Computed values

hexagonal Y3Cu11Si4 in P6_3/mmc
functional: r2SCAN meta-GGA
mean Bader basin volume V_Bader of Y: 14.2 Å3
mean Bader basin volume V_Bader of Cu: 13.6 Å3
mean Bader basin volume V_Bader of Si: 16.8 Å3